| compound | case | method | remark | XPS chemical shift of Co 2p3/2 from the substrate component [eV] | initial-state contribution to the substrate-referenced cobalt 2p3/2 binding-energy shift [eV] | final-state contribution to the Co 2p3/2 core-level shift relative to the substrate peak [eV] |
|---|---|---|---|---|---|---|
| clean Co(0001) | surface Co atom (bonded to 9 Co, and to F of the adsorbate; 0.2 Å above the adsorbate-free surface's top heavy atom; one of 2 alike) beside intact adsorbed HfF4, coverage 1.19 per nm² | r²SCAN ΔSCF on r²SCAN+rVV10 geometries | its lab check passed, but had no case like this; about the mean of a spin-split line | -0.09 | -0.10 | 0.01 |